The (1 1 0) face of thallium gallium ditelluride (TlGaTe₂) (I4/mcm, tetragonal) (terminated by a half layer of Tl, with Te beneath, from the bulk band edges) was studied in hybrid DFT (HSE06), where its CBM depth below vacuum equals 3.47 eV.